Simulation summary

| Compound | Symmetry | Case | Method | Surface energy [J/m2] |
|---|---|---|---|---|
| orthorhombic heptachromium tricarbide(100) surface | - | spin polarization neglected | GGA-PBEsol | 3.28 |
| hexagonal SmPt2Cu3(11-20) surface | P6/mmm | - | r2SCAN meta-GGA | 1.62 |